Calculated properties

SnCl2 (space group C2/m) (biaxially strained by +1.2% in the (100) plane) was studied in DD-RSH-CAM, where its computed smallest direct gap equals 3.805 eV. In the lab, unstrained SnCl2 (Pnma) shows a band gap of 3.9 eV.
orthorhombic FeSe2 (biaxially strained by +1% in the (010) plane) was studied in MN15-L, where its computed smallest direct gap equals 1.449 eV.
Within HSE06, LiAg2La3O6 (space group C2/m) is found to have a computed smallest direct gap of 4.370 eV.
Sr2Ca4TeSe5 (space group C2) (+3.38% shear strain between [100] and [010]) was studied in LDA, where its computed smallest direct gap equals 2.326 eV.
Within PBEsol, Mg2GaBiO6 (space group R3) is found to have a computed smallest direct gap of 1.473 eV.
Within HSE06, BeCu2SiSe4 (space group I-42m) is found to have a computed smallest direct gap of 1.761 eV.
Within mBJ, SeO2 (space group P42/mbc) (-3% equibiaxial strain in (001), other strain components zero) is found to have a computed smallest direct gap of 4.952 eV.
Within HSE06, LaScS3 (space group Cmcm) (on the lattice of LaYS3) is found to have a computed smallest direct gap of 1.990 eV.
Within SCAN0, Ba3HfZr2O9 (space group P-3m1) (+2.25% shear strain between [0001] and [11-20]) is found to have a computed smallest direct gap of 6.103 eV.
Within r2SCAN, CdHOBr (space group P63mc) (+1.5% biaxial strain in the (0001) plane) is found to have a computed smallest direct gap of 2.204 eV.
Within TPSSh, LiZrRhSn (space group F-43m) (biaxially strained by -0.75% in the (001) plane) is found to have a computed smallest direct gap of 2.287 eV.
Within HSE06, Ti2Sn2Te3SSe4 (space group P1) (+2.4% shear strain between [010] and [001]) is found to have a computed smallest direct gap of 1.085 eV, an energy relative to the unstrained structure of 0.568 meV per atom and a stress in shear of 0.225 GPa.